Calculated properties

r2SCAN+D3(BJ) run on HfTiSnSe₅S [No. 8] finished: energy of mixing ΔE_mix (reference states: HfTiSnS₆ and HfTiSnSe₆, both in space group Cm) = -3.749 meV atom⁻¹